Computed values

Within rVV10, rhombohedral GaB2N3 (R32) is found to have a volume of 11.1 Å³/atom.